chlorinated m-HfO₂(-111) (2.3 terminal Cl/nm², 6.9 bridging Cl/nm²), reaction Cl* + Hf(NMe2)4 → NMe2* + HfCl(NMe2)3 (Hf(NMe2)4 = tetrakis(dimethylamido)hafnium), 1.31 nm² surface unit cell
functional: r2SCAN+rVV10
remark: this method missed its lab check on barriers; a lower path may exist; includes the strain of a crowded layer
ETS − EIS, with the adsorbed state as initial state (IS): 1.40 eV
ΔE‡ relative to the separated reactants: 0.67 eV

bare TiN(100), reaction MoCl5 → MoCl4* + Cl* at a full inhibitor layer of methanesulfonic acid (bound by MeSO3H → CH3SO3* + ½ H2; 5.6 per nm²), 1.78 nm² cell
functional: r2SCAN+rVV10
remark: not checked against measurements; from a constrained structure, not a true saddle; the adsorbed precursor is ionized, so this holds only at about one per cell
ETS − EIS, with the adsorbed state as initial state (IS): 4.70 eV